DFT results

At the HSE06 level, a titanium atom occupying a bismuth lattice site (Ti_Bi) in SrBiO2Br [P21/m] (1/6 substitution) shows a cell length a of 7.163 Å, a cell parameter along the b axis of 4.207 Å, a lattice parameter c of 7.949 Å, a mean distance between the dopant and its 4 nearest neighbours of 1.944 Å and a per-atom volume change ΔV/V0 of -0.781 %. At the HSE06 level, a barium atom occupying a cesium lattice site (Ba_Cs) (site 2 of 2) in Cs3As2Cl9 [P-3m1] (1/6 substitution) (remark: doubtful: the result may have an error that comes from the set-up or the analysis) shows a mean distance between the dopant and its 12 nearest neighbours of 3.688 Å. At the r2SCAN level, a titanium atom occupying a scandium lattice site (Ti_Sc) (next to 3 C) in Sc8C3O [R-3m] (1/16 substitution) shows a cell length a of 6.547 Å, a lattice parameter c of 16.15 Å, a mean distance between the dopant and its 3 nearest neighbours of 2.113 Å and a per-atom volume change ΔV/V0 of -1.891 %. At the r²SCAN+D3(BJ) level, the (100) surface of Ti4Nb2CN5 [C2/m] (4.5 Å film) (remark: doubtful: it includes the strain energy of another functional's geometry) shows a surface energy per unit area of 3.25 J m⁻². At the r2SCAN level, Y6CSe5 [C2/m] shows a density of electronic states g(E) within roughly 0.4 eV on either side of the Fermi level of 0.398 states/eV per atom. According to HSE06, Sc6Ag5Sn(001) [Immm] (slab thickness = 14.4 Å) (remark: doubtful: it includes the strain energy of another functional's geometry) has a surface energy per unit area of 1.28 J m⁻². According to r2SCAN, a sulfur atom occupying an oxygen lattice site (S_O) (5-fold site) in orthorhombic potassium metaniobate (16.7% S doping) has a calculated widest gap in the density of states around EF of 1.272 eV and a calculated electronic gap between occupied and empty levels of 1.272 eV. According to vdW-DF, a lutetium atom occupying a niobium lattice site (Lu_Nb) (next to 5 Au and 9 Nb) in Nb3Au2 [I4/mmm] (1/15 substitution) has a density of electronic states g(E) within roughly 0.4 eV on either side of the Fermi level of 0.704 states/eV per atom. According to r²SCAN+rVV10, Zr2N(001) [I41/amd] (slab thickness = 11.9 Å) has a density of electronic states g(E) within roughly 0.2 eV on either side of the Fermi level of 0.477 states/eV per atom. At the HSE06 level, the (100) surface of Ca2Hf3O8 [C2/m] (15.7 Å film) shows an IP of 5.09 eV. At the PBEsol level, an indium atom occupying a silicon lattice site (In_Si) (11-fold site) in dinickel silicide (Ni2Si) [P-62m] (1/9 substitution) (remark: doubtful: the average over energy may be far from the value at the Fermi level itself, and can even change the other way) shows a density of electronic states g(E) within roughly 0.4 eV on either side of the Fermi level of 0.448 states/eV per atom. According to HSEsol, Ba5La3S8 [R-3m] has a density of electronic states g(E) within roughly 0.4 eV on either side of the Fermi level of 0.267 states/eV per atom. When undoped WO3 (P21/c) is measured, the band gap is 2.6 eV (bulk). According to BLYP, a bismuth atom occupying a tungsten lattice site (Bi_W) in tungstia (WO3) [P-421m] (12.5% Bi doping) has a calculated widest gap in the density of states around EF of 1.156 eV and a calculated electronic gap between occupied and empty levels of 0.000 eV. At the r2SCAN level, a chlorine atom occupying an oxygen lattice site (Cl_O) in H2Cu3O2F4 [P21/c] (1/8 substitution) (remark: not the ground state) shows a largest single-site spin moment (m_max) of 0.743 μB. At the r2SCAN level, neutral nitrogen in an interstitial position (N_i) in cubic Yb4As3 (28-atom simulation cell) shows a density of electronic states g(E) within roughly 0.4 eV on either side of the Fermi level of 0.453 states/eV per atom. At the SevenNet-0+D3(BJ) (machine-learned potential) level, Hg5SeTe4 [Cm] shows a modulus of rigidity (Hill average) of 5.81 GPa, a VRH Young's modulus of 16.64 GPa, a νH of 0.431, a longitudinal sound speed in the polycrystalline material of 2.486 km s⁻¹, a transverse sound velocity vt of the polycrystalline aggregate of 0.866 km s⁻¹ and a θD from elastic constants of 90.38 K. At the r2SCAN level, a fluorine atom occupying an oxygen lattice site (F_O) in Zn2BiSbO6 [R-3] (1/18 substitution) shows a calculated widest gap in the density of states around EF of 1.736 eV and a calculated electronic gap between occupied and empty levels of 0.000 eV. At the r2SCAN level, a (110) film of MgAuIn (about 9 Å thick, with Ag for the outermost Au) shows a calculated bandgap of 0.00 eV. According to r²SCAN+rVV10, a sheet of Zr3SSe5 [P31m] (1 layer) has an electron affinity (EA) of 5.17 eV. At the r2SCAN level, Sc4TaS2 [Cmcm] shows a cell volume per atom of 20.3 Å3/atom. At the PBEsol level, a neutral carbon-site vacancy (V_C) in TiCrAlC [P-6m2] (32-atom simulation cell) shows a density of electronic states g(E) within roughly 0.4 eV on either side of the Fermi level of 0.735 states/eV per atom, a spin polarisation in the vicinity of the Fermi level of -2.09 %, a net spin magnetic moment per cell of 2.151 μB and a largest single-site spin moment (m_max) of 0.580 μB. At the PBEsol level, Pd substituting for Ta in Ta2O5 [Cmmm] (1 in 8) shows an energy of substitution of 10.92 eV. According to r2SCAN, SrReF6(001) [Fm-3m] (slab thickness = 13.0 Å) has an electron affinity (EA) of 3.56 eV. At the r2SCAN level, a platinum atom occupying a nickel lattice site (Pt_Ni) (site 2 of 3) in CaHf2Ni9 [C2/m] (1/27 substitution) shows a cell length a of 8.421 Å, a cell parameter along the b axis of 4.862 Å, a lattice parameter c of 8.344 Å, a mean distance between the dopant and its 6 nearest neighbours of 2.519 Å and a per-atom volume change ΔV/V0 of 1.186 %.